{"formula": "Zn3InAlO6", "sg": "R3m", "case": "-0.5% biaxial strain in the (0001) plane", "xc": "r2SCAN", "a [angstrom]": 3.236, "ρ [g/cm3]": 5.738, "average distance from each atom to its closest neighbor [angstrom]": 1.952, "shortest O–X distance (X in the first shell) [angstrom]": 1.868, "first-shell O bond distance (max.) [angstrom]": 2.177, "out-of-plane strain normal to (0001) [%]": 0.410}
{"formula": "TaZrN2", "sg": "P-6, No. 174", "xc": "PET-OMAD-S (machine-learned potential)", "remark": "without LO-TO splitting", "top zone-centre optical mode [cm-1]": 713}